DFT results

formula & symmetry & case & method & remark & result \\
\hline
beta-Si$_{3}$N$_{4}$ & No. 176 & C interstitial, charge +4, atom: N with 1 C at 1.38 Å and 3 Si at 1.91 to 1.95 Å, 1.4 Å from the defect & r2SCAN ΔSCF & such values missed their lab check & N 1s binding energy shift with respect to the corresponding site in the pristine bulk 4.81 eV; N 1s core-level shift with respect to the site-averaged pristine bulk value 4.51 eV; initial-state component of the nitrogen 1s XPS chemical shift, referenced to the same crystallographic site in the defect-free host 5.02 eV; core-hole screening component of the nitrogen 1s XPS chemical shift vs. the same crystallographic site in the defect-free crystal -0.21 eV \\
AgCa$_{2}$Si$_{3}$ & No. 69 & r2SCAN structure, axes a < b < c & r2SCAN + Boltzmann transport with a constant relaxation time & this method missed its lab check on Hall coefficients for a constant mean free path; the mean Hall coefficient's sign depends on the scattering that is assumed; so anisotropic that a polycrystal's value can lie far from the mean & ordinary low-field Hall coefficient R$_{H}$ for B ∥ a at 295 K (negative for electrons) 1.35 ×10⁻¹⁰ m³/C; 295 K ordinary Hall coeff. (low field, B along b, − for electrons, + for holes) -14.3 ×10⁻¹⁰ m³/C; ordinary Hall resistivity per unit field ρ$_{H}$/B at 295 K for weak B along c (negative for electron-like conduction) 17.2 ×10⁻¹⁰ m³/C; ordinary R$_{H}$ at 295 K (low-field limit, directional average, negative if electron-like) 1.43 ×10⁻¹⁰ m³/C \\
equilibrium in water between reactants [VO(O$_{2}$)(OH)$_{2}$]⁻ + H$_{2}$O$_{2}$ and products [VO(O$_{2}$)$_{2}$(H$_{2}$O)]⁻ + H$_{2}$O & - & ligand, in any protonation state: peroxide & ωB97M-V/SMD//B3LYP-D4 with 12 explicit outer waters & not checked against measurements, and ωB97M-V/SMD's mean absolute error on binding constants is 1.8 log units & log_10 K (25 °C) 9.9; standard free energy of reaction (ΔG°_r, 25 °C) -56.7 kJ/mol \\
initially bare Ni(110), after adsorbing 23.6 H per nm² & - & 0.68 nm² cell & RPBE//r2SCAN+rVV10 & its electronic state is in doubt; r2SCAN+rVV10 missed its lab check on level shifts & work function Φ 5.40 eV; Δφ vs. the unmodified surface 1.09 eV \\
SiHCl$_{3}$ on hydroxyl-covered wurtzite ZnO (10$\bar{1}$0) with μ1-OH, bridging OH and H$_{2}$O densities of 3.0, 3.0 and 3.0 nm⁻², respectively & - & coverage 0.75 per nm², intact & r2SCAN+rVV10 & at best metastable, as a reacted form is lower in r2SCAN+rVV10; a bond of the surface opens & min. d(Cl–Zn), adsorbate Cl to surface Zn 2.57 angstrom; min. d(Si–O), adsorbate Si to surface O 1.78 angstrom; length of the shortest O-H···Cl H-bond, measured from the surface H atom to the acceptor 2.17 angstrom; largest change in Si-Cl bond length on adsorption 0.284 angstrom; largest change in Si-H bond length on adsorption 0.029 angstrom \\
wurtzite Al$_{0.67}$Sc$_{0.33}$N doped with 8.33% In on the cation sites & - & stress-free, one quasi-random Al28Sc16In4N48 cell & LDA & not checked against measurements & a 3.272 angstrom; c-axis lattice constant 5.006 angstrom \\
isolated neutral Mn–Pb atom pair & - & lowest electronic state found, spin-unrestricted & scalar-relativistic r2SCAN & - & ⟨S²⟩ value at R = 1.4 Å 1.78; ⟨S²⟩ value at R = 1.5 Å 4.48; ⟨S²⟩ value at R = 1.6 Å 4.45; ⟨S²⟩ value at R = 1.8 Å 4.55; ⟨S²⟩ value at R = 2 Å 4.90; ⟨S²⟩ value at R = 2.2 Å 5.21 \\
bare NiAl(110) & - & C atom (bonded to 3 H and N; one of 8 alike) of intact adsorbed Hf(NMe2)4, coverage 1.08 per nm² & r2SCAN ΔSCF on r2SCAN+rVV10 geometries & not checked against measurements & C 1s XPS chemical shift vs. C bonded to 3 H and N in tetrakis(dimethylamido)hafnium vapor with the work function of the adsorbate-free surface added -0.68 eV; initial-state component of the C 1s chemical shift with respect to C with one N and 3 H neighbours in tetrakis(dimethylamino)hafnium vapour, after addition of the pre-adsorption surface work function 1.25 eV; final-state (screening) part of the C 1s shift (relative to C bonded to 3 H and N in gaseous Hf(NMe2)4, after adding the adsorbate-free surface's work function) -1.93 eV \\